First-principles data

AcRa₂SbO₆ (R-3, no. 148) | r2SCAN | E_form: -2.76 eV/atom
GaFeS₃ (P6₃mc, no. 186) | r2SCAN | E_form: -0.62 eV/atom
RhMn₃Lu₂ (Cmcm, no. 63) | r2SCAN | E_form: -0.37 eV/atom
CrI₂ (I4₁/amd, no. 141) | r2SCAN+rVV10 | E_form: -0.59 eV/atom; vs expt.: CrI2 (Cmcm): formation enthalpy -0.5421 eV/atom (298.15 K)
Mg3BN3 (P4/mmm) | r2SCANh | E_form: -0.99 eV/atom
tetragonal InTe | r2SCAN+rVV10 | E_form: -0.37 eV/atom; vs expt.: formation enthalpy -17.2 kcal/mol (298 K)
Mg7Fe3O10 (C2/m) | r2SCAN+U | E_form: -2.53 eV/atom
Hf₃S (I-4, no. 82) | r2SCAN+rVV10 | E_form: -0.79 eV/atom